Calculated properties

Within r²SCAN, the (11-21) surface plane of TiIrZn (P6₃/mmc, #194) is found to have a surface energy σ of 1.82 J/m^2.